Crystal; Symmetry; System; Functional; Result; measured
SnCd3P2S2; I-42d, #122; -; r²SCAN+rVV10; formation enthalpy -0.47 eV atom⁻¹; -
MoFeCsO5; Pnma, #62; -; r²SCAN+U; formation enthalpy -1.95 eV atom⁻¹; -
TaCuBa2Te5; Cmcm, #63; -; DFT-r2SCAN; formation enthalpy -1.00 eV atom⁻¹; -
bismuth trioxide (Bi2O3); P6_4, #172; -; DFT-r2SCAN; r2SCAN high-frequency relative permittivity 3.22; -
ordered Ge0.5Si0.5; Pmma, #51; -; r²SCAN+rVV10; "ρ_calc 3.94 g/cm³; decomposition energy ΔEd (compound minus competing phases) 9 meV per atom; atomisation energy per atom 4.43 eV atom⁻¹"; -
Sc2Ga3N5; Pmn21; -; DFT-r2SCAN; "ρ_calc 5.20 g/cm³; decomposition energy ΔEd (compound minus competing phases) 224 meV per atom; atomisation energy per atom 5.09 eV atom⁻¹"; -
SrMn3HfN5; Pmmn; -; DFT-r2SCAN; atomic volume 12.9 A^3/atom; -
Mn4NaN4; I4/m, #87; -; DFT-r2SCAN; "ρ_calc 5.09 g/cm³; decomposition energy ΔEd (compound minus competing phases) 12 meV per atom; atomisation energy per atom 4.20 eV atom⁻¹; density of states at the Fermi energy 0.34 per eV per atom"; -
RuZn3O4; I4/mmm, #139; -; DFT-HSE06; calculated minimum direct band gap 1.50 eV; -
Rh2Sc2FeCu3O9; P-6m2, #187; -; r²SCAN+U; "energy lowering from the most stable collinear to a spiral spin structure 17.5 meV per magnetic atom; spin-spiral rotation angle per unit length 750 ° per nm; spin-spiral period length 2π/q 5 Å; canting angle from collinear alignment of the spin spiral's closest spins that rotate relative to each other 60 deg"; -
TiAg5S4; P-1, #2; -; r²SCAN+rVV10; formation enthalpy -0.49 eV atom⁻¹; -
Mg2FeInMo2O8; Imm2; -; r²SCAN+U; atomic volume 11.7 A^3/atom; -
ZrTiCr2Ge2; Pmn21; -; DFT-r2SCAN; "largest local moment 2.86 μ_B; volume magnetization μ0M 0.00 T; absolute spin polarisation at the Fermi level 0.00 %; magnetic energy difference ΔE = E_other − EFM (lowest-energy other order) -236 meV per magnetic atom"; -
Au3W2P5; Pmn2_1, #31; -; r²SCAN+rVV10; formation enthalpy -0.18 eV atom⁻¹; -
CdFe3Ba2As4; P4/nmm, #129; -; DFT-r2SCAN; bulk modulus 57 GPa; -
Be4P2S; P42/nmc; (116) surface; r²SCAN+rVV10; surface formation energy 0.91 J m-2; -
ZnCuTmAs2; P3m1, #156; -; DFT-r2SCAN; formation enthalpy -0.80 eV atom⁻¹; -
Mn4W3Ti; Im-3m, #229; -; DFT-r2SCAN; calculated E_gap 0.00 eV; -
MoCoSrN3; Cc, #9; -; DFT-r2SCAN; "ρ_calc 5.67 g/cm³; decomposition energy ΔEd (compound minus competing phases) 104 meV per atom; atomisation energy per atom 4.99 eV atom⁻¹"; -
CrMnOF2; P1, #1; -; r²SCAN+U; magnetic moment per atom 0.00 μ_B/atom; -
KSbTeSe; P21/c; (110) surface; r²SCAN+rVV10; surface formation energy 0.22 J m-2; -
Be19B2C9; R3m, #160; -; r²SCANh; "calculated minimum direct band gap 3.61 eV; ρ_calc 2.49 g/cm³; decomposition energy ΔEd (compound minus competing phases) 27 meV per atom"; -
Mg3SbN; Pm-3m, #221; -; diffusion Monte Carlo on cohesion (with LDA's fixed nodes); DMC atomization energy per atom 3.12 eV atom⁻¹; -
Al5Ag38Ta8Sc29; P4/mmm, #123; -; DFT-r2SCAN; magnetic moment per atom 0.00 μ_B/atom; -
V2TiO4; Fd-3m, #227; -; DFT-r2SCAN; "shear elastic modulus 64 GPa; Young's modulus 171 GPa"; -
InScPt2Te5; C2/m, #12; -; r²SCAN+rVV10; calculated E_gap 0.00 eV; -
RhSr3O5; Pcca, #54; -; DFT-r2SCAN; atomic volume 14.6 A^3/atom; -
Ti2Cu3TlS5; P2_1/m, #11; -; DFT-PBEsol; atomic volume 16.6 A^3/atom; -
Zn2SrAsP; P3m1, #156; -; DFT-r2SCAN; magnetic moment per atom 0.00 μ_B/atom; -
VZn3; P4/mmm; double counting: fixed, bands: r2scan, kelvin: 600; r²SCAN+DMFT at 600 K with a fixed double counting, paramagnetic; "energy gap from paramagnetic DMFT 0.0 eV; largest long-time local moment (z component, paramagnetic DMFT) 0.62 μ_B; largest DMFT instantaneous local moment m_inst along the spin quantisation axis 2.09 μ_B"; -
TaVMn2; Fm-3m; double counting: fixed, bands: r2scan, kelvin: 600; r²SCAN+DMFT at 600 K with a fixed double counting, paramagnetic; "energy gap from paramagnetic DMFT 0.0 eV; DMFT mass enhancement 1.16; Sommerfeld parameter γ per f.u. in dynamical mean-field theory (DMFT) 3.4 mJ/(mol K²); largest long-time local moment (z component, paramagnetic DMFT) 0.01 μ_B; largest DMFT instantaneous local moment m_inst along the spin quantisation axis 1.81 μ_B"; -
germanium(IV) selenide (GeSe2); P4_2/nmc, #137; -; r²SCAN+rVV10; "ρ_calc 4.99 g/cm³; atomisation energy per atom 3.43 eV atom⁻¹"; "GeSe2 (amorphous): density = 4.16 g/cm³ (293 K); GeSe2 (phase not stated): cohesive energy = 3.14 eV per atom (heats of formation)"